Computed values

Tl5Nb2S4Cl9 (Immm, no. 71); r2SCAN+rVV10; density: 5.37 g/cm³; energy relative to competing phases: -8 meV atom⁻¹; energy of cohesion: 3.73 eV/atom